First-principles data

Si–Cl bond scission by HF2⁻(aq) in the Si(SiH3)3–Cl cluster representing a halogen-etched Si surface, 1 extra explicit H2O, 1 M etchant, associative mechanism / ωB97M-V/SMD//B3LYP-D4 (remark: this method missed its lab check; the change with temperature is unreliable; with so few waters the barrier may be far off) / Gibbs energy barrier at 80 °C (largest rise from the reactants or any minimum reached first): 24.2 kJ/mol / log10 of the Eyring rate per bond in s⁻¹ (80 °C, 1 mol/L of etchant): 9.3
Fe (Im-3m), B_i defect, ferromagnetic, lowest-energy site, B coordinated by 6 Fe, α-rhombohedral B reference / r2SCAN on rescaled RPBE geometries (remark: the same calculation in RPBE missed its lab check on heats of solution; this functional tends to overestimate metals' moments) / solution energy (without zero-point energy): 0.71 eV
interstitial In near the interface of amorphous Al2O3 on amorphous InGaZn4O7, 1.6 Å into the amorphous InGaZn4O7 from interface 2, bonded to 5 O at charge +3, bonded to 4 O + 1 Zn at charge +1 / HISS (remark: one site in one model; a metastable level in HSE06; the glass itself may hold the carrier; includes a wider rearrangement of the stack; the defect moves or rebonds away from this site; not converged with the cell's size; its depth differs with its charge; the same calculation in HSE06 missed its lab check) / transition level above valence band of amorphous InGaZn4O7 (+3/+2): 3.33 eV
amorphous oxide of Ga and Zn in the atomic ratio 2:1, O atom (neighbours Ga at 1.89 Å (which has 4 O), Ga at 1.91 Å (5 O), Ga at 1.98 Å (5 O), Zn at 2.12 Å (4 O); 3.74 Å from the defect) at an O vacancy (charge +2; the missing O was bonded to 2 Ga and 1 Zn; nearest metals Zn at 2.2 Å, Ga at 2.9 Å, Ga at 3.4 Å, Ga at 3.4 Å and Zn at 3.4 Å), convolved with a 1 eV broadening function, energies calibrated on the observed peak of ZnO / r2SCAN with a full core hole (remark: such values missed their lab check; a learned potential made the glass; includes a lasting rearrangement of the glass) / onset of the O K-edge absorption (where the cross-section reaches 0.25 Mb): 532.99 eV / centroid of the O K-edge absorption (over 528 to 548 eV): 539.14 eV / peak energy of the O K-edge absorption (1st of 3 peaks): 535.1 eV / peak energy of the O K-edge absorption (2nd of 3 peaks): 537.3 eV / peak energy of the O K-edge absorption (3rd of 3 peaks): 541.8 eV
hydroxylated α-cristobalite SiO2(101) (single silanols, 4.9 OH/nm²), C atom (in C8H24N4O3Ta; bonded to 2 H, N and O) of the adsorbed product of the step O-Ta(NMe2)4* + O3 → O-Ta(NMe2)3(NMeCH2-OOOH)* (earlier: Ta(NMe2)5 binds at O-H and loses NMe2 as HNMe2), surface concentration Γ = 0.61 nm⁻² / PBEsol ΔSCF on r2SCAN+rVV10 geometries (remark: not checked against measurements; the product may have lower forms) / core-level C 1s binding-energy shift (relative to C bonded to 3 H and N in gaseous Ta(NMe2)5): 1.48 eV
a-In–Ga–Zn–O with cation ratio In:Ga:Zn = 1:3:2, Ga atom (neighbours O at 1.82, 1.84, 1.87 and 1.89 Å; nearest metal Zn at 2.81 Å; 2.32 Å from the defect) at interstitial H (charge +1; as a hydroxyl; nearest metals Ga at 2.3 Å, Zn at 2.4 Å, Zn at 2.4 Å, Ga at 2.7 Å and Zn at 2.7 Å) / r2SCAN ΔSCF (remark: not checked against measurements; a learned potential made the glass; without the cell's charged background, about 0.2 eV higher per unit of positive charge) / core-level Ga 2p binding-energy shift (relative to its element's mean in the defect-free film): -0.03 eV
interstitial F in amorphous InGaZnO4 (cooled at 3 K/ps) / DD-PBE0 (remark: a learned potential made the glass; not checked against measurements; a lower hop is often missed; one hop doesn't show how mobile it is) / standard deviation over sites of the lowest single-hop barrier (charge -1, F moves to another place): 0.40 eV
HfB2 (P6/mmm), Y migration by the vacancy mechanism, on Hf's site, paired with a vacancy of Hf / DFT (r2SCAN) (remark: not checked against measurements; activation energies built on it missed their lab check) / migration barrier (within the (001) plane): 6.53 eV / upper bound on the migration barrier (in all three dimensions): 9.62 eV / top of the highest hop in which the guest moves (above the lowest guest-vacancy pair): 5.23 eV
gas-phase dissociative electron attachment e⁻ + TiCl3(NMe2) → TiCl2(NMe2) + Cl⁻ / CCSD(T)//ωB97X-D3(BJ) (remark: not checked against measurements; some of this molecule's thresholds have a large triples correction) / thermochemical threshold energy at 0 K: 0.75 eV
β-Si3N4(0001) terminated with 6.0 NH2/nm² and 6.0 NH/nm², etch step (*N)2(*NH)Si(NH2) + HF(g) + NH3(g) → (*N)(*NH)SiF(NH2) + *NH + NH3(g) (HF breaking the Si-N back bond (to *N), with NH3 as the proton's relay), surface area of 1.50 nm² per cell / ωB97M-V//r2SCAN+rVV10 with a CCSD(T) cluster correction (remark: not checked against measurements; a better way to the gas may need less) / desorption energy of the gaseous product: 0.30 eV
SiHCl3* on Si-terminated IrSi(011) (b < a < c) at a preadsorbed Cl coverage of 7.6 nm⁻², in-plane cell area 1.57 nm² / rev-vdW-DF2 / longest Cl-Si bond length within the adsorbate: 2.05 Å / Si-H bond length within the adsorbate: 1.47 Å
first transition state (TS1) along the pathway by which H3PO4 breaks the Al–As bond of Al(OH)2(H2O)-AsH2 (a cluster representing AlAs) in water, 3 further explicit waters, etchant at 1 mol/L, a path on which the metal first binds the new group; at this point: Al-O forms / ωB97M-V/SMD//B3LYP-D4 / Al-As Wiberg bond order (bond to the leaving group): 0.88 / intrinsic atomic orbital charge on the central Al: 1.29 e / intrinsic atomic orbital charge on the leaving As: -0.27 e / Al-O Wiberg bond order (forming bond): 0.13
clean Cu(111) surface, Sn atom (bonded to 4 F) of intact adsorbed SnF4, surface concentration Γ = 1.14 nm⁻² / r2SCAN+rVV10 (remark: partly dissociated, with a bond stretched by over 18%) / shortest bond length Sn-F: 2.10 Å / longest bond length Sn-F: 2.22 Å / height above the adsorbate-free surface's top heavy atom: 3.0 Å
amorphous oxide of In and Ga in the atomic ratio 2:1, O atom (bonded to 2 In and 1 Ga; 3.58 Å from the defect) at an O vacancy (charge +2; the missing O was bonded to 2 In and 1 Ga; nearest metals Ga at 2.0 Å, In at 2.3 Å, In at 2.6 Å, Ga at 2.9 Å and Ga at 3.7 Å) / DFT (r2SCAN) (remark: such values missed their lab check; a learned potential made the glass) / quadrupole coupling C_Q of ¹⁷O: 3.94 MHz / field-gradient asymmetry η: 0.17
bare RuAl(110) surface, ordered monolayer of the carboxylic acid C3H6O2 (R-COOH → RCOO* + ½ H2, R = ethyl), molecular coverage 5.32 nm⁻², 2 per periodic cell / optB88-vdW on rev-vdW-DF2 geometries (remark: this kind of calculation missed its lab check; r2SCAN+rVV10's magnetism here may be an artefact; such changes were mostly too negative; noisy by about 0.05 eV) / change in work function on coating: -1.45 eV
formation of SiH3SiH2SiH2* and H* from Si3H8* on the Ni/Si-terminated NiSi(111) slab with CH2CHCH2 preadsorbed at a surface density of 1.7 nm⁻², in-plane cell area 1.16 nm² / optB88-vdW//rev-vdW-DF2 (remark: not checked against measurements) / reaction energy (each species adsorbed separately): -1.21 eV
AlIr (Pm-3m), randomly placed Cl atoms on Ir sites, defect-to-lattice-site ratio 6.1:100, corresponding to 12% of the iridium positions / LDA on PBEsol geometries (remark: many defects may have changed form on relaxing; not fully relaxed) / density of states at the Fermi level: 0.20 states/(eV atom)
Ge(111):H with one H per top Ge, etch step (*Ge)3GeBr + Br(g) → (*Ge)2GeBr2 + *Ge• (Br• breaking the Ge-Ge back bond), surface area of 1.25 nm² per cell / HSE06-D3(BJ)//r2SCAN+rVV10 (remark: this method missed its lab check on barriers; a barrierless path may exist; its electronic state is in doubt; semilocal DFT tends to lower or remove radicals' barriers; the products lie above the transition state; the saddle covers only part of the step; the saddle may be that of another motion) / activation barrier (from the start of the path): 0.15 eV / overall barrier (largest rise from any state to a later one): 0.17 eV
β-ZrF4(100) plus one ZrF4 formula unit, ligand transfer F* + Zn(C2H5)2 → C2H5* + ZnF(C2H5), which hands C2H5 to the added Zr atom (originally bonded to 6 F), surface area of 1.54 nm² per cell / r2SCAN+rVV10 (remark: this method missed its lab check on barriers; a lower path may exist) / activation barrier (from the adsorbed state): 0.19 eV / transition-state energy (relative to the separated reactants): -0.63 eV / reverse barrier (from the adsorbed products): 0.17 eV
non-crystalline Al3O3N, reaction Al-N + H2 → Al-H + H-N of one molecule with one Al-N bond, attack at Al with 3 O and 2 N nearest neighbors, breaking a typical 1.97 Å bond to N, which has 4 Al neighbors and bond angles of 88°, 98° and 124° with that bond / PBE0-D3(BJ) on r2SCAN+rVV10 geometries (remark: not checked against measurements; a learned potential made the glass; other bonds change too; the search is unsure in glasses with a metal) / energy of the molecule beside the bond before it reacts (relative to the free gas and the empty glass): 0.84 eV
clean monoclinic HfO2(001) surface, O atom (in C5HF6O2; bonded to C, and to 2 Hf of the surface) of reacted hexafluoroacetylacetone (enol) (split into C5HF6O2 (on Hf and O) and H (on O)), surface concentration Γ = 0.95 nm⁻² / PBEsol ΔSCF on r2SCAN+rVV10 geometries (remark: not checked against measurements; the surface is metastable, as it has a lower form; other products may be lower) / core-level O 1s binding-energy shift (relative to O bonded to C in gaseous Hhfac): -1.58 eV
MgO, nearest-neighbor Ga_Mg–F_O pair, charge 0, atom: F with 5 Mg at 1.86 to 2.22 Å, part of the defect / DFT (r2SCAN) / Bader charge of F (ground state): -0.95 e
CHCCHC* → 2 CHC* on Ir(100) / RPBE//rev-vdW-DF2 (remark: not checked against measurements) / reaction energy (each species adsorbed separately): -0.25 eV
Al2Pt (Fm-3m), F trapped at a vacancy of Al / PBEsol on rescaled r2SCAN geometries (remark: not checked against measurements; the lowest interstitial has a host atom off its site, which may take a high barrier to reach; in the undisturbed crystal it would dissolve less, bind to vacancies more strongly and perhaps move faster) / log10 of the vacancies per host atom needed to trap half of the F (100 °C): -6.1 / log10 of the vacancies per host atom needed to trap half of the F (400 °C): -3.5 / log10 of the vacancies per host atom needed to trap half of the F (800 °C): -2.2
Ni2Al3 (P-3m1), free-standing 0.59 nm diameter [0001] nanowire, 10 atoms per repeat, as Al6Ni4 / PBEsol on rescaled r2SCAN geometries (remark: not checked against measurements) / excess energy over the bulk crystal (0 K): 1.236 eV/atom / excess energy per nominal surface area (0 K): 2.18 J/m²
Sb2Te3 (R-3m), tetradymite structure, tensile loading in the [2-1-10] direction, all other stress components relaxed to zero / r2SCAN+rVV10 (remark: past the first instability in r2SCAN+rVV10) / transverse strain (along [01-10], at 7.5% tensile strain): -1.9 % / transverse strain (along [01-10], at 10% tensile strain): -2.7 % / transverse strain (along [01-10], at 12.5% tensile strain): -3.8 % / transverse strain (along [01-10], at 13.8% tensile strain): -4.6 % / transverse strain (along [01-10], at 15% tensile strain): -5.3 % / transverse strain (along [01-10], at 17.5% tensile strain): -6.5 %
amorphous oxide of Ga and Zn in the atomic ratio 1:2, O atom (bonded to 1 Ga and 2 Zn; 3.69 Å from the defect) at an O vacancy (charge +2; the missing O was bonded to 1 Ga and 2 Zn; nearest metals Zn at 1.7 Å, Ga at 2.6 Å, Zn at 3.1 Å, Zn at 3.2 Å and Ga at 3.3 Å) / HSE06 on r2SCAN geometries (remark: such values missed their lab check; a learned potential made the glass) / quadrupole coupling C_Q of ¹⁷O: 4.95 MHz
dissociation of adsorbed TaF5 into adsorbed TaF4 and F on the Ta-covered, Si-terminated TaSi2(10-12) surface (17.7 Ta nm⁻²), in-plane cell area 1.53 nm² / rev-vdW-DF2 (remark: the layer has a lower arrangement that the search missed; the surface itself rearranges; a lower path, on which other bonds change too, may exist) / Ta-F distance in the transition state (breaking bond): 2.53 Å / magnitude of the transition state's imaginary frequency (rigid slab): 174 cm-1 / net Bader charge on the adsorbate in the transition state: -2.24 e / zero-point correction to the forward barrier: -0.02 eV
AlN(10-10) fully covered with Al–NH2 and N–H groups (one adsorbate per top-layer Al or N), band of the Si-N stretch of NH bonded to Al and Si (mixed with the skeletal bend at Si bonded to three C and N; one mode per cell) at the reacting site after the step N-H* + SiMe3(NMe2) → N-SiMe3* + HNMe2, in-plane cell area of 0.9 nm² / DFT (PBEsol) (remark: the product may have lower forms) / mean length of the stretching bonds: 1.746 Å
Sb_4/F-TiN(111) (full F layer on the next N sites), most stable cluster geometry obtained, surface reaction not included / RPBE (remark: the same calculation in r2SCAN+rVV10 missed its lab check; rests on an intact structure that is metastable against reacting with the surface; an idealized termination) / binding energy per atom against isolated adatoms (positive if bound): 2.13 eV / energy to detach one atom as an isolated adatom: 3.58 eV
bare InP(110), reaction H2S → SH* + H* (dissociative adsorption), 1.47 nm² cell / r2SCAN+rVV10 (remark: not checked against measurements) / adsorption energy before reaction (negative if bound): -0.89 eV / reaction energy (from the separated reactants to the product): -1.16 eV
IrO2 (P42/mnm), calcium diffusion by exchange with a vacancy, at an Ir lattice site with a paired Ir vacancy, rich limits bounded by the pure elements or by spontaneously forming vacancies, no competing compounds included / optB86b-vdW on r2SCAN geometries (remark: the same calculation in r2SCAN missed its lab check; a structure wasn't relaxed in its final electronic state; diffusion in real samples may be far faster) / activation energy of diffusion with equilibrium vacancies (Ir-rich): 7.44 eV / activation energy of diffusion with equilibrium vacancies (O-rich): 4.60 eV